formula, functional, remark, activation energy for diffusion along [001] (including any defect formation energy) [eV]
diffusion of As along the fcc Cu Σ5 (210)[001] symmetric tilt GB, r2SCAN meta-GGA, this method missed its lab check, 0.97